* thermal ALD of HfN on Hf/N-terminated HfN(100) from Hf(N(CH3)2)4, then NH3, doses: 10 Pa for 2 s then 100 Pa for 10 s, with 5 s purges: a mean-field microkinetic model on rev-vdW-DF2 (worse than guessing on published processes) (remark: this model missed its lab check; the model lacks some of a nitride's states, so a lack of growth may be false; growth from the precursor alone may be false; the model has no sink for the precursor's carbon, so any that stays limits growth; saturation is unsure, as dense layers rebuild the surface; no growth of HfN, with solid C favoured; that may be false, as this functional puts deposition too far uphill) net per-cycle Hf growth at 200 °C 0.056 atoms/nm², net per-cycle N growth at 200 °C 0.074 atoms/nm²
* thermal ALD of HfSi from the hafnium precursor Hf(N(CH₃)₂)4 with SiH₄ as second and H₂ as third reactant on Si-terminated HfSi(210) (axes b < c < a), doses: 10 Pa for 2 s then 100 Pa for 10 s then 100 Pa for 10 s, with 5 s purges: a mean-field microkinetic model on optB88-vdW//rev-vdW-DF2 (worse than guessing on published processes) (remark: this model missed its lab check; growth from the precursor alone may be false; the model has no sink for the precursor's carbon, so any that stays limits growth; saturation is unsure, as dense layers rebuild the surface; no growth of HfSi, with solid SiC favoured; that may be false, as this functional puts deposition too far uphill) net per-cycle Hf growth at 100 °C 0.00 atoms/nm², net per-cycle Si growth at 100 °C 0.00 atoms/nm², net per-cycle Hf growth at 200 °C 0.0060 atoms/nm², net per-cycle Si growth at 200 °C 0.012 atoms/nm²